First-principles data

When the Hf_Nb defect in niobium disilicide (space group P6₂22, #180) is calculated with r2SCAN meta-GGA, the net Bader charge of hafnium is 1.36 e, the Hf magnetic moment is 0 Bohr magnetons, the V_rel is 3.9 Å3, the minimum Hf-Si distance is 2.64 Å and the minimum Hf-Nb distance is 3.24 Å. We ran PBEsol ΔSCF on r2SCAN+rVV10 geometries on a C atom (in C4H12NSi; bonded to 2 H, N and C; one of 2 alike) of the adsorbed product of the step O-H* + SiH2(NEt2)2 → O-SiH2(NEt2)* + HNEt2 on Si(100)-(2×1), with one OH and one H on each dimer, and every OH on the same side of the row (coverage 0.85 per nm²) (remark: its lab check passed, but had no case like this; the surface is metastable, as it has a lower form; the product may have lower forms) and found that its binding energy Eb of the carbon 1s level with respect to the vacuum level of the surface without adsorbates (calibrated to one measured line) is 290.57 eV. We ran DFT-LDA on zincblende ZnO with 4.17% Ti and 4.17% charge-compensating vacancies on the cation sublattice (fully relaxed, single Zn₄₄Ti₂O₄₈ SQS) (remark: not checked against measurements) and found that its lattice parameter a is 4.495 Å. When a surface Rh atom (bonded to 9 Rh, and to C of the adsorbate; level with the adsorbate-free surface's top heavy atom; one of 3 alike) beside intact adsorbed CH3 on clean Rh(111) surface (at a coverage of 1.01/nm²) is calculated with r2SCAN ΔSCF on r2SCAN+rVV10 geometries, the BE(Rh 3d5/2) relative to the Fermi edge with single-line experimental calibration is 306.96 eV, the binding energy offset of the rhodium 3d5/2 photoemission peak from the substrate's own peak is -0.26 eV, the initial-state contribution to the substrate-referenced rhodium 3d5/2 binding-energy shift is -0.33 eV and the Rh 3d5/2 final-state shift vs. the substrate line is 0.07 eV. We ran transition-state theory with Eckart tunneling on r2SCAN-D4//ωB97X-D3(BJ) on the gas-phase protolysis RhCl3 + HBr → RhBrCl2 + HCl (remark: the same calculation in ωB97M-V missed its lab check on rates; a ground state's spin is unsure; overstated, as the saddle lies below the reactants) and found that its log₁₀[k∞(100 °C)/(cm³ molec⁻¹ s⁻¹)] is -9.7, its log₁₀[k∞(200 °C)/(cm³ molec⁻¹ s⁻¹)] is -10.1, its log₁₀[k∞(300 °C)/(cm³ molec⁻¹ s⁻¹)] is -10.5 and its log₁₀[k∞(400 °C)/(cm³ molec⁻¹ s⁻¹)] is -10.8. We ran r2SCAN meta-GGA on an O atom (bonded to 3 In; 2.91 Å from the defect) at an O vacancy (charge +2; the missing O was bonded to 4 In; nearest metals In at 2.1 Å, In at 2.2 Å, In at 2.5 Å, In at 2.6 Å and Zn at 3.4 Å) in amorphous In-Ga-Zn oxide (In:Ga:Zn = 10:1:1) (remark: such values missed their lab check; a learned potential made the glass) and found that its ¹⁷O quadrupolar coupling constant C_Q is 3.29 MHz and its asymmetry ηQ of the quadrupole coupling tensor is 0.77. We ran harmonic transition-state theory on optB88-vdW//rev-vdW-DF2 on the reaction MoI4* → MoI3* + I* on Mo(110) precovered with 10.7 H per nm² (1.12 nm² cell) (remark: the same calculation in rev-vdW-DF2 missed its lab check on clean surfaces' barriers; the barrier may be too high, as the path starts above the reactants' lowest state; any barrier to entering the layer is left out; may be too fast, as any rise to the separated fragments isn't counted) and found that its log10 of the reactive sticking coefficient at 300 °C, neglecting site blocking by the layer is 0.0. We ran r2SCAN+rVV10 on O-deficient orthorhombic Pca2_1 ZrO₂ with uncompensated vacancies on 3.12% of the O sites ((111) film at -2% biaxial strain (Zr₃₂O₆₂ cell), homogeneous reversal with exchange of polar and spacer layer roles) and found that its mean anion displacement relative to the cations is 0.621 Å and its average dynamical charge per anion along the switching path is -2.05 e.